DFT results

| formula | system | theory | remark | result |
|---|---|---|---|---|
| polar Pca2₁ HfO2 with cation-site fractions of 6.25% La and 3.12% W | stress-free, one Hf29La2WO64 SQS, homogeneous ferroelectric reversal along the tetragonal-mediated path | DFT-PBEsol | not checked against measurements | transition-state energy for polarization switching, relative to the initial polar state 49.8 meV per formula unit; energy of the polarization-reversed state with respect to the starting state, for a fixed dopant arrangement -9.6 meV per formula unit; P_s along c (ΔP/2) 51.6 μC/cm² |
| Ca-substituted polar orthorhombic HfO2 with Ca on 3.12% of cation sites and 1.56% of the O sites vacant to compensate it | (001) thin film, +2% epitaxial strain, one Hf31CaO63 SQS supercell, lowest unconstrained path found for ferroelectric switching of 32 f.u. | DFT-r2SCAN | not checked against measurements; the path passes a structure below both polar states; its saddle is one of uniform reversal | transition-state energy for polarization switching, relative to the initial polar state 11.0 meV per formula unit |
| polar orthorhombic (Pca21) Hf0.5Zr0.5O2 with Si on 6.25% of the cation sites | stress-free, one quasi-random Hf15Zr15Si2O64 cell, uniform polarization reversal through the tetragonal structure | HSE06 on r²SCAN+rVV10 geometries | not checked against measurements; the path passes a structure below both polar states; the tetragonal structure is distorted | transition-state energy for polarization switching, relative to the initial polar state 13.4 meV per formula unit |
| Ca and Hf co-doped wurtzite AlN (4.17% and 4.17% of cation sites, respectively) | stress-free, single Al44Ca2Hf2N48 special quasirandom structure, collective polarization reversal through the hexagonal-BN-like intermediate | DFT-r2SCAN | not checked against measurements | transition-state energy for polarization switching, relative to the initial polar state 211.8 meV per formula unit; energy of the polarization-reversed state with respect to the starting state, for a fixed dopant arrangement 6.6 meV per formula unit; P_s along c (ΔP/2) 128.5 μC/cm² |